Simulation summary

Within the study of a defect in HSE06 (on r²SCAN's structures), F on O's site in Sr2Ti3Ta4O18 (P21/c) is found to have an E_C − E_D of the dopant (HSE06) of 0.52 eV and a HSE06 trap depth of the deepest defect level, relative to the nearest band edge of 0.52 eV.